Computed values

At the r2SCAN level, a Zn atom (with a share of the trapped electrons; neighbours O at 1.97, 2.00 and 2.03 Å; nearest metal Ga at 2.37 Å; 2.61 Å from the defect) at interstitial H (charge -1; as a hydroxyl; nearest metals Zn at 2.4 Å, Zn at 2.5 Å, Zn at 2.6 Å, Zn at 2.6 Å and Ga at 3.2 Å) in a-Ga-Zn-O (cation ratio Ga:Zn = 1:2) (remark: not checked against measurements; a learned potential made the glass; metals trap two of the electrons, and in HSE06 such forms are almost never as stable as charge +1; includes a lasting rearrangement of the glass; without the cell's charged background, about 0.2 eV higher per unit of positive charge; with the core hole its sign may differ) shows an initial-state ΔBE(Zn 1s) vs. the Zn mean in the defect-free film of 0.30 eV and a defect-induced initial-state shift in the Zn 1s binding energy of the same atom of 0.73 eV.

According to r2SCAN, a Zn atom (bonded to 4 O; 3.91 Å from the defect) at an O vacancy with one H 2.3 Å away (charge -1; as H on metal; the missing O was bonded to 1 Ga and 3 Zn; the metals nearest to the vacant site are Zn at 1.3 Å, Ga at 1.5 Å, Zn at 2.0 Å, Zn at 2.4 Å and Zn at 3.5 Å) in amorphous Ga-Zn oxide (Ga:Zn = 1:5) (remark: not checked against measurements; a learned potential made the glass; metals trap two of the electrons, and in HSE06 such forms are almost never as stable as charge +1; without the cell's charged background, about 0.2 eV higher per unit of positive charge; with the core hole its sign may differ) has an initial-state ΔBE(Zn 1s) vs. the Zn mean in the defect-free film of -0.05 eV and a defect-induced initial-state shift in the Zn 1s binding energy of the same atom of 0.27 eV.

At the r2SCAN level, a Zn atom (neighbours O at 1.93, 1.93, 1.95 and 2.07 Å; nearest metal Zn at 2.71 Å; 2.78 Å from the defect) at interstitial H (charge +1; as a hydroxyl; nearest metals In at 2.7 Å, In at 2.8 Å, Zn at 2.8 Å, Zn at 2.8 Å and Ga at 3.1 Å) in amorphous In-Ga-Zn oxide (In:Ga:Zn = 2:1:3) (remark: not checked against measurements; a learned potential made the glass; includes a lasting rearrangement of the glass; without the cell's charged background, about 0.2 eV higher per unit of positive charge; with the core hole its sign may differ) shows an initial-state ΔBE(Zn 1s) vs. the Zn mean in the defect-free film of 0.04 eV and a defect-induced initial-state shift in the Zn 1s binding energy of the same atom of 0.17 eV.

At the r2SCAN level, a Zn atom (bonded to 4 O; 3.57 Å from the defect) at an O vacancy holding one H (charge +1; as H on metal; the missing O was bonded to 2 Ga and 2 Zn; nearest metals Ga at 1.8 Å, Ga at 2.1 Å, Zn at 2.4 Å, Zn at 2.4 Å and Zn at 3.5 Å) in amorphous Ga-Zn oxide (Ga:Zn = 1:1) (remark: not checked against measurements; a learned potential made the glass; without the cell's charged background, about 0.2 eV higher per unit of positive charge; with the core hole its sign may differ) shows an initial-state ΔBE(Zn 1s) vs. the Zn mean in the defect-free film of -0.23 eV and a defect-induced initial-state shift in the Zn 1s binding energy of the same atom of -0.12 eV.